First-principles data

r²SCAN run on Ge in Fd-3m, no. 227, ordered alloy formed by replacing 1 out of every 16 Ge atoms with Se, Ge15Se (F-43m), uncharged cell, pure shear stress on (111) along [11-2], other stresses zero (remark: past the peak, where the crystal may have given way) finished: true shear stress (at 36.8% shear strain) = 4.01 GPa
RPBE run on CdS in F-43m, no. 216, (111)[1-10] shear loading, all other σij = 0 finished: true shear stress (at 1.4% shear strain) = 0.18 GPa, true shear stress (at 3.5% shear strain) = 0.44 GPa, true shear stress (at 7% shear strain) = 0.87 GPa, true shear stress (at 10.5% shear strain) = 1.26 GPa, true shear stress (at 14% shear strain) = 1.61 GPa, true shear stress (at 17.5% shear strain) = 1.93 GPa
r²SCAN run on BN in P6_3mc, no. 186, WZ, (0001)[1-100] shear loading, other σij = 0 (remark: past the first instability in r2SCAN) finished: true shear stress (at 28% shear strain) = 72.8 GPa, true shear stress (at 31.5% shear strain) = 74.2 GPa, true shear stress (at 32.4% shear strain) = 74.1 GPa
r²SCAN run on InAs in F-43m, no. 216, relaxed (111)[11-2] shear, constant hydrostatic P = 4 GPa, stress and strain measured from the pressurized state finished: true shear stress (at 21% shear strain) = 2.75 GPa, true shear stress (at 24.5% shear strain) = 2.92 GPa, true shear stress (at 28% shear strain) = 3.04 GPa, true shear stress (at 31.5% shear strain) = 3.07 GPa, true shear stress (at 35% shear strain) = 3.01 GPa, true shear stress (at 38.5% shear strain) = 2.89 GPa
RPBE run on BaF2 in Fm-3m, no. 225, cubic fluorite, shear plane (111), shear direction [11-2], all other σij = 0 (remark: past the first instability in r2SCAN) finished: true shear stress (at 28% shear strain) = 4.82 GPa, true shear stress (at 28.9% shear strain) = 4.76 GPa, true shear stress (at 29.8% shear strain) = 4.55 GPa, true shear stress (at 31.5% shear strain) = 3.99 GPa
RPBE run on GaAs in F-43m, no. 216, (111)[1-10] shear loading, all other σij = 0 finished: true shear stress (at 35% shear strain) = 5.83 GPa
r²SCAN run on CuBe in Pm-3m, no. 221, (110)[001] shear loading, all other σij = 0 finished: true shear stress (at 1.4% shear strain) = 1.95 GPa, true shear stress (at 3.5% shear strain) = 4.81 GPa, true shear stress (at 7% shear strain) = 9.22 GPa, true shear stress (at 10.5% shear strain) = 12.8 GPa
r²SCAN run on Mo3Si in Pm-3n, Cr3Si-type structure, in shear on (011) along [100], other stresses relaxed (remark: past the first instability in r2SCAN) finished: true shear stress (at 28% shear strain) = 24.1 GPa, true shear stress (at 29.7% shear strain) = 24.2 GPa, true shear stress (at 31.5% shear strain) = 24.1 GPa, true shear stress (at 35% shear strain) = 23.0 GPa
RPBE run on HfSi2 in Cmcm, no. 63, C49 phase (c < a < b setting), (010)[100] shear, remaining stress components relaxed to zero finished: true shear stress (at 20.2% shear strain) = 13.9 GPa, true shear stress (at 21% shear strain) = 13.9 GPa, true shear stress (at 22.8% shear strain) = 13.4 GPa
GGA-PBEsol run on Ru in P6_3/mmc, no. 194, (10-11)[-12-10] shear loading, all other σij = 0 finished: true shear stress (at 1.4% shear strain) = 2.91 GPa, true shear stress (at 3.5% shear strain) = 7.26 GPa, true shear stress (at 7% shear strain) = 14.1 GPa, true shear stress (at 10.5% shear strain) = 19.7 GPa
r²SCAN run on LiF in Fm-3m, in shear on (110) along [1-10], other stresses relaxed (remark: past the first instability in r2SCAN) finished: true shear stress (at 14% shear strain) = 5.65 GPa, true shear stress (at 17.5% shear strain) = 6.51 GPa, true shear stress (at 21% shear strain) = 6.89 GPa, true shear stress (at 24.5% shear strain) = 7.11 GPa, true shear stress (at 28% shear strain) = 7.17 GPa, true shear stress (at 31.5% shear strain) = 6.91 GPa
GGA-PBEsol run on GaP in F-43m, no. 216, (111)[-1-12] shear loading, all other σij = 0 finished: true shear stress (at 1.4% shear strain) = 0.63 GPa, true shear stress (at 3.5% shear strain) = 1.61 GPa, true shear stress (at 7% shear strain) = 3.33 GPa, true shear stress (at 10.5% shear strain) = 5.16 GPa, true shear stress (at 14% shear strain) = 7.04 GPa, true shear stress (at 17.5% shear strain) = 8.86 GPa
GGA-PBEsol run on HfO2 in Pca21, polar orthorhombic structure, axes b < c < a, in shear on (110) along [001], other stresses relaxed finished: true shear stress (at 9.6% shear strain) = 7.54 GPa, true shear stress (at 10.1% shear strain) = 7.51 GPa
GGA-PBEsol run on CdSe in F-43m, in shear on (111) along [11-2], other stresses relaxed finished: true shear stress (at 21% shear strain) = 1.49 GPa, true shear stress (at 24.5% shear strain) = 1.60 GPa, true shear stress (at 28% shear strain) = 1.70 GPa, true shear stress (at 31.5% shear strain) = 1.78 GPa, true shear stress (at 35% shear strain) = 1.85 GPa, true shear stress (at 38.5% shear strain) = 1.92 GPa
GGA-PBEsol run on MgF2 in P4_2/mnm, no. 136, rutile-type lattice, shear plane (110), shear direction [001], with relaxation of all other stresses finished: true shear stress (at 1.4% shear strain) = 0.73 GPa, true shear stress (at 3.5% shear strain) = 1.83 GPa, true shear stress (at 7% shear strain) = 3.63 GPa, true shear stress (at 10.5% shear strain) = 5.37 GPa, true shear stress (at 14% shear strain) = 6.96 GPa, true shear stress (at 17.5% shear strain) = 8.33 GPa
RPBE run on Ru2Al3 in I4/mmm, Os2Al3-type structure, in shear on (010) along [100], other stresses relaxed (remark: past the first instability in r2SCAN) finished: true shear stress (at 24.5% shear strain) = 21.7 GPa, true shear stress (at 28% shear strain) = 23.2 GPa, true shear stress (at 30.3% shear strain) = 23.6 GPa, true shear stress (at 31.5% shear strain) = 23.6 GPa, true shear stress (at 32.4% shear strain) = 23.3 GPa, true shear stress (at 33.2% shear strain) = 17.7 GPa
r²SCAN run on TaC in Fm-3m, in shear on (111) along [11-2], other stresses relaxed (remark: past the first instability in r2SCAN) finished: true shear stress (at 35% shear strain) = 53.7 GPa, true shear stress (at 38.5% shear strain) = 56.4 GPa, true shear stress (at 42% shear strain) = 58.0 GPa, true shear stress (at 45.5% shear strain) = 59.0 GPa, true shear stress (at 49% shear strain) = 59.3 GPa, true shear stress (at 52.5% shear strain) = 58.0 GPa
GGA-PBEsol run on TiO2 in P4_2/mnm, no. 136, rutile-type lattice, shear plane (110), shear direction [001], with relaxation of all other stresses (remark: past the first instability in r2SCAN) finished: true shear stress (at 3.5% shear strain) = 4.18 GPa, true shear stress (at 7% shear strain) = 8.29 GPa, true shear stress (at 10.5% shear strain) = 12.3 GPa, true shear stress (at 14% shear strain) = 15.9 GPa, true shear stress (at 17.5% shear strain) = 18.9 GPa, true shear stress (at 21% shear strain) = 21.0 GPa
GGA-PBEsol run on Ni2Al3 in P-3m1, no. 164, D5₁₃, shear plane (0001), shear direction [-12-10], other five stress components held at zero (remark: the indices depend on the axes' setting, which may be turned 180° about c from the usual one) finished: true shear stress (at 1.4% shear strain) = 1.35 GPa, true shear stress (at 3.5% shear strain) = 3.34 GPa, true shear stress (at 7% shear strain) = 6.52 GPa, true shear stress (at 10.5% shear strain) = 9.54 GPa, true shear stress (at 14% shear strain) = 12.2 GPa, true shear stress (at 17.5% shear strain) = 14.0 GPa
r²SCAN run on Pd2Al3 in P-3m1, no. 164, D5₁₃, shear plane (11-20), shear direction [0001], other five stress components held at zero (remark: the indices depend on the axes' setting, which may be turned 180° about c from the usual one) finished: true shear stress (at 18.4% shear strain) = 9.37 GPa, true shear stress (at 19.2% shear strain) = 8.46 GPa, true shear stress (at 21% shear strain) = 2.88 GPa
RPBE run on BAs in F-43m, in shear on (110) along [001], other stresses relaxed finished: true shear stress (at 1.4% shear strain) = 1.97 GPa, true shear stress (at 3.5% shear strain) = 4.93 GPa, true shear stress (at 7% shear strain) = 9.79 GPa, true shear stress (at 10.5% shear strain) = 14.5 GPa, true shear stress (at 14% shear strain) = 18.9 GPa, true shear stress (at 17.5% shear strain) = 22.8 GPa
GGA-PBEsol run on AlN in F-43m, in shear on (111) along [-1-12], other stresses relaxed (remark: past the first instability in r2SCAN) finished: true shear stress (at 21% shear strain) = 24.1 GPa, true shear stress (at 24.5% shear strain) = 27.8 GPa, true shear stress (at 28% shear strain) = 30.5 GPa, true shear stress (at 31.5% shear strain) = 32.2 GPa, true shear stress (at 35% shear strain) = 32.6 GPa, true shear stress (at 38.5% shear strain) = 31.8 GPa
r²SCAN run on ZrO2 in Pca2_1, no. 29, polar orthorhombic cell, lattice parameters b < c < a, shear along [010] on (001), other stresses fully relaxed finished: true shear stress (at 1.4% shear strain) = 1.20 GPa, true shear stress (at 3.5% shear strain) = 2.99 GPa, true shear stress (at 5.2% shear strain) = 4.43 GPa, true shear stress (at 6.1% shear strain) = 5.12 GPa, true shear stress (at 7% shear strain) = 5.80 GPa, true shear stress (at 8.8% shear strain) = 7.01 GPa
GGA-PBEsol run on Al3Sc in Pm-3m, no. 221, L12, (110)[1-10] shear, remaining stress components relaxed to zero finished: true shear stress (at 18.6% shear strain) = 9.59 GPa, true shear stress (at 21% shear strain) = 9.28 GPa
RPBE run on ZrN in Fm-3m, no. 225, (110)[001] shear loading, all other σij = 0 finished: true shear stress (at 21% shear strain) = 27.4 GPa, true shear stress (at 24.5% shear strain) = 32.3 GPa, true shear stress (at 28% shear strain) = 36.9 GPa, true shear stress (at 31.5% shear strain) = 41.1 GPa
RPBE run on CoSi2 in Fm-3m, fluorite-type structure, in shear on (111) along [11-2], other stresses relaxed finished: true shear stress (at 1.4% shear strain) = 0.73 GPa, true shear stress (at 3.5% shear strain) = 1.92 GPa, true shear stress (at 7% shear strain) = 4.14 GPa, true shear stress (at 10.5% shear strain) = 6.66 GPa, true shear stress (at 14% shear strain) = 9.30 GPa, true shear stress (at 17.5% shear strain) = 12.1 GPa